{"formula": "KLi4Cu3Cl12", "sg": "No. 204", "xc": "hybrid DFT (HSE06)", "sizes of the largest moments within atomic spheres (Cu) [μB]": 0.64}
{"formula": "Ba2MgPtO6", "sg": "No. 225", "xc": "hybrid DFT (HSE06)", "sizes of the largest moments within atomic spheres (Pt) [μB]": 0.71, "sizes of the largest moments within atomic spheres (O) [μB]": 0.19}